DFT results

DFT (r2SCAN) gives the (0001) surface plane of Ta₂CSe (P3̄m1) a γ_surf of 0.04 J/m2.

r2SCAN, with faces that a learned potential relaxed and DFT didn't gives CsDyRh4Ge4 (P4/mmm) a 5 nm particle formation energy from slabs optimized with a machine learning potential rather than DFT of -0.545 eV/atom.

r2SCAN+U predicts that AgCu₅Ge₅BO₁₈ (P1) has a bulk modulus K of 70 GPa.

r2SCAN+D3 gives the (100) surface plane of Cs₃CaMgZnAs₃ (Aem2) an IE (semilocal DFT) of 1.48 eV and an electron affinity at the semilocal level of 0.11 eV.